We ran r2SCAN-D4//PBE0-D3(BJ) on the gas-phase reaction GeMe3Et → GeMe3 + Et and found that its reaction enthalpy for bond cleavage at 298 K is 291.6 kJ/mol.
When the gas-phase reaction Nb(NtBu)(OH)3 → Nb(NtBu)(OH)2 + OH is calculated with ωB97M(2)//PBE0-D3(BJ) (remark: not checked against measurements), the reaction enthalpy for bond cleavage at 298 K is 493.0 kJ/mol.
We ran r2SCAN-D4//PBE0-D3(BJ) on the gas-phase reaction ScHCl2 → ScCl2 + H (remark: not checked against measurements) and found that its reaction enthalpy for bond cleavage at 298 K is 282.8 kJ/mol.
When the gas-phase reaction WF5(NiPr2) → WF5 + NiPr2 is calculated with ωB97M-V//PBE0-D3(BJ) (remark: not checked against measurements; unsure, as CCSD(T) disagrees), the reaction enthalpy for bond cleavage at 298 K is 278.5 kJ/mol, the ΔG_rxn at 298 K and 1 bar is 212 kJ/mol, the ΔG_rxn at 500 K and 1 bar is 168 kJ/mol and the ΔG_rxn at 700 K and 1 bar is 124 kJ/mol.
When the gas-phase reaction Pt(CO)3 → Pt(CO)2 + CO is calculated with CCSD(T)//PBE0-D3(BJ) (remark: not checked against measurements), the reaction enthalpy for bond cleavage at 298 K is 70.9 kJ/mol.
We ran r2SCAN-D4//PBE0-D3(BJ) on the gas-phase reaction BCl3(OH2) → BCl3 + H2O (remark: this method missed its lab check) and found that its reaction enthalpy for bond cleavage at 298 K is 23.3 kJ/mol.
We ran CCSD(T)//PBE0-D3(BJ) on the gas-phase reaction Ag(acnac) → Ag + acnac (acnac: 4-methylamino-3-penten-2-onato) (remark: not checked against measurements) and found that its reaction enthalpy for bond cleavage at 298 K is 223.0 kJ/mol.
When the gas-phase reaction ZrCpF3 → ZrCpF2 + F is calculated with ωB97M(2)//PBE0-D3(BJ) (remark: not checked against measurements), the reaction enthalpy for bond cleavage at 298 K is 623.2 kJ/mol.
We ran r2SCAN-D4//PBE0-D3(BJ) on the gas-phase reaction AlMe2(NEtMe) → AlMe2 + NEtMe (remark: not checked against measurements) and found that its reaction enthalpy for bond cleavage at 298 K is 365.4 kJ/mol.
We ran ωB97M-V//PBE0-D3(BJ) on the gas-phase reaction MoOF4 → MoF4 + O (remark: not checked against measurements; unsure, as CCSD(T) disagrees) and found that its reaction enthalpy for bond cleavage at 298 K is 547.1 kJ/mol, its ΔG_rxn at 298 K and 1 bar is 497 kJ/mol, its ΔG_rxn at 500 K and 1 bar is 463 kJ/mol and its ΔG_rxn at 700 K and 1 bar is 431 kJ/mol.
When the gas-phase reaction InI3 → InI2 + I is calculated with ωB97M(2)//PBE0-D3(BJ) (remark: not checked against measurements), the reaction enthalpy for bond cleavage at 298 K is 253.2 kJ/mol.
When the gas-phase reaction TiCl3(OiPr) → TiCl3 + OiPr is calculated with ωB97M-V//PBE0-D3(BJ) (remark: not checked against measurements; unsure, as CCSD(T) disagrees), the reaction enthalpy for bond cleavage at 298 K is 382.0 kJ/mol, the ΔG_rxn at 298 K and 1 bar is 330 kJ/mol, the ΔG_rxn at 500 K and 1 bar is 292 kJ/mol and the ΔG_rxn at 700 K and 1 bar is 255 kJ/mol.
We ran CCSD(T)//PBE0-D3(BJ) on the gas-phase reaction Mo(EtCp)(CO)2(NO) → Mo(EtCp)(CO)(NO) + CO and found that its reaction enthalpy for bond cleavage at 298 K is 202.8 kJ/mol.
We ran ωB97M-V//PBE0-D3(BJ) on the gas-phase reaction Zr(NHEt)(NMe2)3 → Zr(NMe2)3 + NHEt (remark: not checked against measurements) and found that its reaction enthalpy for bond cleavage at 298 K is 391.1 kJ/mol, its ΔG_rxn at 298 K and 1 bar is 340 kJ/mol, its ΔG_rxn at 500 K and 1 bar is 303 kJ/mol and its ΔG_rxn at 700 K and 1 bar is 266 kJ/mol.
We ran PBE0-D3(BJ) on the gas-phase reaction AuCl(NMe3) → AuCl + NMe3 (remark: this method missed its lab check) and found that its reaction enthalpy for bond cleavage at 298 K is 198.8 kJ/mol and its reaction entropy ΔSr (298 K, 1 bar) is 162 J/(mol K).
When the gas-phase reaction Ti(OMe)4(NHMe2) → Ti(OMe)4 + HNMe2 is calculated with ωB97M-V//PBE0-D3(BJ) (remark: not checked against measurements), the reaction enthalpy for bond cleavage at 298 K is 61.8 kJ/mol, the ΔG_rxn at 298 K and 1 bar is 8 kJ/mol, the ΔG_rxn at 500 K and 1 bar is -27 kJ/mol and the ΔG_rxn at 700 K and 1 bar is -61 kJ/mol.
We ran CCSD(T)//PBE0-D3(BJ) on the gas-phase reaction La(iPr)3 → La(iPr)2 + iPr (remark: not checked against measurements; the program warned about an electronic state) and found that its reaction enthalpy for bond cleavage at 298 K is 247.7 kJ/mol.
When the gas-phase reaction IrCp(C2Me2)(CO) → IrCp(C2Me2) + CO (C2Me2: 2-butyne) is calculated with PBE0-D3(BJ) (remark: not checked against measurements), the reaction enthalpy for bond cleavage at 298 K is 125.0 kJ/mol and the reaction entropy ΔSr (298 K, 1 bar) is 164 J/(mol K).
We ran r2SCAN-D4//PBE0-D3(BJ) on the gas-phase reaction Sn(acac)2 → Sn(acac) + acac (acac: acetylacetonato) (remark: not checked against measurements) and found that its reaction enthalpy for bond cleavage at 298 K is 344.5 kJ/mol.
When the gas-phase reaction SiCl3(acac) → SiCl3 + acac (acac: acetylacetonato) is calculated with PBE0-D3(BJ) (remark: not checked against measurements), the reaction enthalpy for bond cleavage at 298 K is 387.6 kJ/mol and the reaction entropy ΔSr (298 K, 1 bar) is 212 J/(mol K).
We ran r2SCAN-D4//PBE0-D3(BJ) on the gas-phase reaction SbMe2(NH2) → SbMe2 + NH2 (remark: not checked against measurements) and found that its reaction enthalpy for bond cleavage at 298 K is 258.6 kJ/mol.
When the gas-phase reaction BMe3 → BMe2 + Me is calculated with ωB97M(2)//PBE0-D3(BJ) (remark: not checked against measurements), the reaction enthalpy for bond cleavage at 298 K is 437.4 kJ/mol.
When the gas-phase reaction HfCl3(NiPr2) → HfCl3 + NiPr2 is calculated with ωB97M-V//PBE0-D3(BJ) (remark: not checked against measurements), the reaction enthalpy for bond cleavage at 298 K is 407.3 kJ/mol, the ΔG_rxn at 298 K and 1 bar is 349 kJ/mol, the ΔG_rxn at 500 K and 1 bar is 308 kJ/mol and the ΔG_rxn at 700 K and 1 bar is 267 kJ/mol.
When the gas-phase reaction Sn(iBu)4 → Sn(iBu)3 + iBu is calculated with r2SCAN-D4//PBE0-D3(BJ), the reaction enthalpy for bond cleavage at 298 K is 250.0 kJ/mol.